DFT results

amorphous HfO2 with 6.7 OH/nm², reaction O-[C3H9Si]* + HfCp(NMe2)3 → O-Hf(C5H5)(NMe2)2* + [C3H9Si]NMe2 (HfCp(NMe2)3 = (cyclopentadienyl)tris(dimethylamido)hafnium) at a full inhibitor layer of (dimethylamino)trimethylsilane (bound by SiMe3(NMe2) + H* → SiC3H9* + C2H7N; 2.5 per nm²), 1.19 nm² surface unit cell by HSE06-D3(BJ)//r2SCAN+rVV10 (remark: not checked against measurements; one patch of a glass that a learned potential made; other bonds change too) -> energy change of reaction from isolated reactants to adsorbed products 0.41 eV
Cu on Mo's site in amorphous MoN, mean over sites by PBEsol on r2SCAN geometries (remark: not checked against measurements; a learned potential made the glass) -> formation energy of the substitutional atom, bulk Cu and Mo references 1.92 eV
wurtzite AlN with B on 8.33% of the cation sites and Gd on 8.33% of the cation sites, stress-free, one quasi-random Al40B4Gd4N48 cell by r2SCAN+rVV10 (remark: not checked against measurements) -> cell length a 3.141 angstrom, unit-cell dimension along the c axis 4.959 angstrom
clean AlN(10-10) surface, reacted H2O (split into OH (on Al) and H (on N)), surface coverage 1.08 nm⁻² by r2SCAN on r2SCAN+rVV10 geometries (remark: other products may be lower) -> ΔVL on adsorption with respect to the adsorbate-free substrate 0.32 eV
(101) surface of α-cristobalite SiO2 with a single-silanol density of 4.9 nm⁻², Hf atom (in H2HfI2N; bonded to N and 2 I, and to 2 O of the surface) of the adsorbed product of the step O-HfI3* + NH3 → O-HfI2(NH2)* + HI (earlier: HfI4 binds at O-H and loses I as HI), surface coverage 0.61 nm⁻² by r2SCAN+rVV10 (remark: the product may have lower forms) -> Hf–N bond length 2.04 angstrom, shortest Hf–I bond 2.72 angstrom, d_max(Hf–I) 2.78 angstrom, shortest Hf–O bond length to the surface 1.92 angstrom, longest adsorbate–surface Hf–O bond 2.38 angstrom, vertical distance above the highest heavy atom of the adsorbate-free surface 1.3 angstrom
antiparallel bilayer SnSe2 halfway between the AbC AcB and AbC BaC stackings, +4% equibiaxial strain, bottom-up stacking notation, uppercase anions by optB86b-vdW (remark: not checked against measurements; sensitive to the choice of valence shells) -> ΔE vs. AbC AcB stacking 37.36 meV per unit cell, interlayer separation measured between the facing planes of atoms 2.881 angstrom
SiC on the Si-terminated (111) surface of CoSi2 by rev-vdW-DF2 -> net charge of the adsorbed species by Bader analysis -1.38 e, change in work function due to adsorption of one adsorbate per 1.12 nm² -0.19 eV, highest harmonic wavenumber of the adsorbate 854 cm⁻¹
corundum (Al2O3), H-H pair (H_i–H_i), charge 0, Ci symmetry, local vibrational mode: the 4th highest of 5, mainly a rattling of the whole H2 molecule by r2SCAN -> fraction of the mode's kinetic energy on one of the two H atoms of the defect 0.46, fraction of the mode's kinetic energy on the other of the two defect H atoms 0.46, inclination to the c axis of the motion of the other atom of the defect's hydrogen pair 88 deg
RhSi in P213, vacancy on the Rh sublattice by RPBE + transition-state theory with r2SCAN vibrations (remark: the same calculation in r2SCAN missed its lab check on diffusion in compounds) -> log10 of the defect diffusion coefficient in cm²/s at 300 °C -22.6
a-InGaZnO4 obtained at a quenching rate of 270 K ps⁻¹, O atom (of a hydroxyl; neighbours Zn at 2.00 Å (which has 4 O), In at 2.16 Å (5 O), In at 2.60 Å (6 O); H at 0.977 Å; 0.98 Å from the defect) at interstitial H (charge +1; as a hydroxyl; nearest metals Zn at 2.3 Å, In at 2.5 Å, Zn at 2.8 Å, In at 2.9 Å and Zn at 3.1 Å), broadening width 1 eV, energies corrected to reproduce the experimental peak in ZnO by LAK with a full core hole on r2SCAN geometries (remark: not checked against measurements; a learned potential made the glass) -> O K-edge absorption intensity at the top of peak 1 of 2 (as a cross section) 1.47 Mb, oxygen K-edge photoabsorption cross section at peak 2 of 2 0.87 Mb
Si(100)-(2×1) with two H per dimer, one on each dimer atom, Si2H6 adsorbed, 1.18 nm² surface unit cell by rev-vdW-DF2//r2SCAN+rVV10 (remark: not checked against measurements) -> energy of molecular adsorption, with negative values meaning bound -0.36 eV
Hf in P63/mmc, H trapped at a vacancy, H next to 3 Hf by r2SCAN -> interstitial H–vacancy binding energy without zero-point correction (positive = attractive) 0.46 eV, vacancy trapping energy of interstitial hydrogen with zero-point correction (positive when trapping is favorable) 0.50 eV